DFT results

formula & space group & system & method & remark & surface energy [J m⁻²] \\
\hline
MgIrP & Pnma & (100) surface plane, 6.4 Å film & HSE06 & doubtful: it includes the strain energy of another functional's geometry & 1.26 \\
KCNSe & P21/c & (010) surface, 11.2 Å film & PBEsol & - & 0.12 \\